Computed values

formula	case	method	remark	unrelaxed charge transition level from E_VBM, 0 → -1 in the 0 geometry [eV]	unrelaxed charge transition level, energy below E_CBM, 0 → -1 in the 0 geometry [eV]	unrelaxed charge transition level from E_VBM, -1 → 0 in the -1 geometry [eV]	unrelaxed charge transition level, energy below E_CBM, -1 → 0 in the -1 geometry [eV]	unrelaxed charge transition level from E_VBM, -1 → -2 in the -1 geometry [eV]	unrelaxed charge transition level, energy below E_CBM, -1 → -2 in the -1 geometry [eV]
glassy Zr33.33O66.67 (at.%)	Tl_Zr, arithmetic mean over sites	HSE	this method missed its lab check; a learned potential made the glass	2.72	2.49	0.16	5.09	5.04	0.17